Computed values

formula	space group	theory	result
Ca3SnS4	P4/mmm	r²SCAN	bulk over shear modulus 1.61; longitudinal sound speed 5.85 km/s; transverse sound speed 3.42 km/s; mean sound speed 3.79 km/s; Debye temperature 393 K; minimum lattice thermal conductivity 0.86 W/(m K)
BaSiO3	C2/c	r²SCAN	hole mass (at 11° from c) 7.2 m_e; hole mass (along b) 21 m_e; hole mass (at 11° from the normal to the bc plane) 36 m_e
La₂NiB₁₀	Pbam	r²SCAN	wavelength (dip in reflectance) 450 nm; reflectance (dip in reflectance) 32 %
Sc₂NiCu₆	C2/m	r²SCAN	volume 13.4 Å³/atom
Ba₄GeN₄	P1̄	r2SCAN with spin–orbit coupling	valence spin splitting 0.00 meV; valence spin splitting coefficient α 0.00 eV Å; conduction spin splitting 0.00 meV; conduction spin splitting coefficient α 0.00 eV Å
CsCoRu₂O₈	R3̄	HSE06	theoretical gap of one spin 2.98 eV
Rb₂WSe₄	Pnma	HSE06	theoretical band gap 2.00 eV
C₁₂H₁₂Cl₄CuN₂	P1̄	r2SCAN+rVV10	elastic constant (C45) -3.2 GPa; elastic constant (C46) -2.0 GPa; elastic constant (C56) -2.2 GPa
Ba5Sr2In5	R-3m	r²SCAN	mean Bader basin volume (Ba) 34.1 Å³; mean Bader basin volume (Sr) 24.7 Å³; mean Bader basin volume (In) 53.9 Å³
ScRhGa₂	Cmcm	r²SCAN	mean Bader basin volume (Sc) 11.4 Å³; mean Bader basin volume (Rh) 21.4 Å³; mean Bader basin volume (Ga) 16.6 Å³
Y₄N₂Te₃	P2₁/c	HSE06	theoretical least direct gap 2.41 eV; theoretical band gap with spin-orbit coupling 2.18 eV; theoretical least direct gap with spin-orbit coupling 2.32 eV
Tl₄P₂O₇	C2/c	r²SCAN	energy of formation -1.81 eV/atom